Computed values

tetragonal Sr<sub>4</sub>GeP<sub>4</sub> in P4<sub>2</sub>/nmc, no. 137 / r2SCAN+rVV10 / bulk elastic modulus 52 GPa
Mg3AuZn8 in R3m / r2SCAN meta-GGA / bulk elastic modulus 85 GPa
Ca2InAl in Amm2 / r2SCAN meta-GGA / bulk elastic modulus 36 GPa
monoclinic K<sub>2</sub>MoO<sub>3</sub>S in C2/m, no. 12 / r2SCAN meta-GGA / bulk elastic modulus 26 GPa
fergusonite CeNbO<sub>4</sub> / r2SCAN+U / bulk elastic modulus 117 GPa
Ca2Pd2In3 in C2/m / r2SCAN meta-GGA / bulk elastic modulus 65 GPa
monoclinic MgNiSi<sub>2</sub>O<sub>6</sub> in C2/c, no. 15 / r2SCAN+U / bulk elastic modulus 134 GPa
orthorhombic Mg<sub>6</sub>Ge<sub>2</sub>Si in Immm, no. 71 / r2SCAN meta-GGA / bulk elastic modulus 57 GPa